Li$_{3}$PSeS$_{3}$ (Cm), Cl-for-Se substitution, 1-in-8 replacement / PBEsol+D3 / total spin moment m$_{s}$ of the cell: 1 μB / highest spin magnetic moment among all atomic sites: 0.408 μB